Computed values

At the harmonic transition-state theory on r2SCAN+rVV10//rev-vdW-DF2 level, C2H6(ads) → 2 CH3(ads) on HfN(100) with Hf/N termination (remark: the same calculation in rev-vdW-DF2 missed its lab check on barriers; the program warned about an electronic state) shows a log10 of the forward rate constant in s⁻¹ (200 °C) of -10.1, a log10 of the forward rate constant in s⁻¹ (300 °C) of -6.2, a log10 of the forward rate constant in s⁻¹ (400 °C) of -3.4, a log10 of the backward rate constant in s⁻¹ (300 °C, per site at unit coverages) of -15.9 and a log10 of the reaction probability per collision from the gas (300 °C) of -17.5.